Calculations on the 96 O atoms in amorphous InGaZnO4 quenched at 3 K/ps (defect-free, quenched sample 1) with LAK on r²SCAN geometries (remark: such values missed their lab check; a learned potential made the glass) yield an all-site mean magnitude of C_Q (e²qQ/h) for ¹⁷O of 3.42 MHz, a mean absolute ¹⁷O quadrupolar coupling constant C_Q over the 46 sites coordinated by 3 metal atoms of 4.42 MHz and a mean absolute ¹⁷O quadrupolar coupling constant C_Q over the 50 sites coordinated by 4 metal atoms of 2.50 MHz. With r²SCAN, we obtain for a Hf atom (bonded to 6 O at 1.98 to 2.38 Å; 3.1 Å into the monoclinic HfO2(001) from the electrode's outer plane) in a stack of (001)-oriented monoclinic HfO2 between (001)-oriented Ti3AlC electrodes (remark: one small model of the interface; the stack's own moments are left out) a Bader charge on Hf in the ground state of 2.68 e and a core-hole-induced increase in on-site electron occupation for bands within about 1 eV of EF of 0.61. With r²SCAN+rVV10, we obtain for a free-standing (101) slab of polar orthorhombic (Pca21) HfO2 with 8 cation layers (polar axis c, with 1 × (O replaced by N on the positive face and O replaced by F on the negative face) per 36 Å² cell) (remark: not checked against measurements) a ⟨d_bond⟩ in cation layer 7 from the P+ face of 2.127 Å and a ⟨d_bond⟩ in cation layer 8 from the P+ face of 2.046 Å. With GGA-PBEsol, we obtain for the band of the bend of OH bonded to Si (mixed with the Si-O stretch of OH bonded to Si; the lower in wavenumber of 2 such; 2 modes per cell) at the reacting site before the step O-H* + O-HfCl3* → (O)2HfCl2* + HCl (earlier: HfCl4 binds at O-H and loses Cl as HCl) on OH-terminated amorphous SiO2 (4.1 OH nm⁻²) (1.5 nm² cell) (remark: not checked against measurements; one small patch, and a learned potential made the glass) a surface-normal component of the infrared intensity per cell of 18 km/mol. Calculations on dissociation of cyclo[CH(SiI3)CHCHCHCH]* into cyclo[CH(SiI2)CHCHCHCH]* and I* on Si-terminated C54-TiSi2(111) with rev-vdW-DF2 (remark: the barrier may be too low, as DFT didn't follow the whole path) yield a breaking I-Si bond distance at the TS of 3.13 Å, a modulus of the imaginary harmonic frequency of the transition structure on a rigid slab of 22 cm-1, a total net Bader charge of the adsorbed species in the TS geometry of -0.58 e and a ZPE correction to the forward barrier of -0.04 eV. Calculations on MoCl3 surface species on a Mo5Si3(110) slab with silicon termination with optB88-vdW//rev-vdW-DF2 (remark: the same calculation in rev-vdW-DF2 missed its lab check) yield an E_ads (negative if bound) of -4.79 eV and a formation energy (reference species: Mo(s), HCl(g), H2(g)) of -4.00 eV. With PBEsol on r²SCAN+rVV10 geometries, we obtain for a zero-bias junction of FE Hf0.5Zr0.5O2(001) (Pca2_1) with Ti-terminated TiN(111) on both sides (8 cation planes thick, ordered alloy, rock-salt TiN strained to fit the film, abrupt single-domain model, polarization counted from cubic fluorite, with Ti in place of all the outermost cations at its top interface) (remark: not checked against measurements) an areal energy difference ΔE/A (polarised up minus polarised down) of -0.24 J/m2. Calculations on the initial uptake of bis(ethylcyclopentadienyl)ruthenium after the inhibitor CF3COOH (100 Pa; a full layer wherever it stays) on adsorbate-free TiN(100) versus a-Si3N4 with coverages of 4.3 NH2 nm⁻² and 4.3 NH nm⁻² (precursor at 10 Pa) with transition-state theory on optB88-vdW//r²SCAN+rVV10 (no better than guessing on published processes) (remark: r2SCAN+rVV10 missed its lab check on sticking probabilities; first steps on ideal surfaces, not a film's selectivity; one patch of a glass that a learned potential made; the slab has a lower form; this approach missed its lab check on selectivity; uptake on Si3N4 may be too high; uptake on TiN(100) may be too low) yield a decades of uptake selectivity, TiN(100) over Si3N4, at 150 °C of -3.1, a decades of uptake selectivity, TiN(100) over Si3N4, at 250 °C of -2.4 and a decades of uptake selectivity, TiN(100) over Si3N4, at 350 °C of -1.9. Calculations on the loss of F⁻ on electron attachment to an isolated CHF=CF molecule to leave neutral C2HF (parent molecule: 1,2-difluorovinyl radical) with r²SCAN-D4//ωB97X-D3(BJ) (remark: not checked against measurements) yield a thermodynamic energy threshold E_thr at 0 K of -0.57 eV. Calculations on the reaction SiH3CH3(g) → SiH2CH3* + H* (dissociative adsorption) at the two atoms of one dimer (bare Ge and bare Ge) on otherwise H-covered Ge(001)-2×1 (2.56 nm² cell) with HSE06-D3(BJ)//r²SCAN+rVV10 with a ωB97M-V cluster correction (remark: not checked against measurements) yield a pre-reaction adsorption energy, negative when bound of -0.57 eV and a reaction energy with the separated reactants as the zero of energy, to the product of -1.83 eV. With r²SCAN + T-matrix and Boltzmann transport, we obtain for interstitial Cu in C (Fd-3m) (charge +1, no free-carrier scattering, 1e20 defects/cm³) (remark: this method missed its lab check on dopants that give free carriers; may not be converged in the phonon mesh; rough, as a distortion around the defect is nearly unstable) a reduction in lattice thermal conductivity at 300 K of 88 % and a defect contribution to the thermal resistivity at 300 K of 3.1 m K/kW. Calculations on a surface Si atom (bonded to 3 Si, and to Nb of the adsorbate; 0.3 Å below the adsorbate-free surface's top heavy atom; one of 2 alike) beside reacted NbCl5 (split into Cl2Nb (on Si) and 3 × Cl (on Si)) on unpassivated silicon (100) in the p(2×2) tilted-dimer structure (coverage 0.85 per nm²) with r²SCAN on r²SCAN+rVV10 geometries (remark: other products may be lower) yield a Bader charge on Si in the ground state of -0.19 e, an atoms-in-molecules (AIM) charge on Si with the core vacancy present and its charge counted of -1.26 e and a spread of the Si 2p3/2 initial-state shifts across like atoms (highest minus lowest) of 0.15 eV. Calculations on (Al, F) co-doped rutile TiO2 with 1 Al replacing Ti and 1 F replacing O in 8 formula units (lowest arrangement found, (101) film clamped to the lattice of IrO2, space group P1) with GGA-PBEsol (remark: not checked against measurements; for one orientation of the dopants) yield a lowest Γ-point optical phonon frequency (24-atom cell, no LO-TO splitting) of 68 cm-1 and a max. optical phonon freq. at Γ (24-atom cell, no NAC) of 818 cm-1. Calculations on CHOH on the (10-11) surface of ruthenium with RPBE//rev-vdW-DF2 (remark: the same calculation in rev-vdW-DF2 missed its lab check; some starts fell apart, so it may be short-lived) yield a ΔE_form with CH4, H2O and H2 gases as the energy reference of 1.71 eV. With r²SCAN+rVV10, we obtain for the reaction Li* + CH3CN(g) → Li(CH3CN)* at a top Li atom (originally bonded to 5 F) on (100) facet of LiF (1.18 nm² cell) (remark: not checked against measurements) an energy change on ligand uptake of -0.34 eV. Calculations on the reaction CHNH* → HCN* + H* on Al-terminated RuAl(100) with rev-vdW-DF2 (remark: not checked against measurements) yield a ΔE_rxn (species adsorbed separately) of 0.34 eV.